{"formula": "orthorhombic niobium tribromide", "sg": "Pmmn", "xc": "r2SCAN+rVV10", "calculated density [g/cm3]": 4.78, "signed distance to the hull of all other phases (positive above) [meV atom⁻¹]": 59, "cohesive energy [eV per atom]": 3.85}
{"formula": "monoclinic Mo2Li6Te3Se4", "sg": "C2", "xc": "r2SCAN+rVV10", "calculated density [g/cm3]": 4.94, "cohesive energy [eV per atom]": 3.62}
{"formula": "tetragonal Hf2PbO6", "sg": "P4_2/mnm", "xc": "r2SCAN+rVV10", "calculated density [g/cm3]": 9.39, "signed distance to the hull of all other phases (positive above) [meV atom⁻¹]": 65, "cohesive energy [eV per atom]": 6.59}
{"formula": "MgPt", "sg": "R-3m", "xc": "r2SCAN", "calculated density [g/cm3]": 11.35, "signed distance to the hull of all other phases (positive above) [meV atom⁻¹]": 315, "cohesive energy [eV per atom]": 4.29, "total DOS at the Fermi energy [per eV per atom]": 0.41}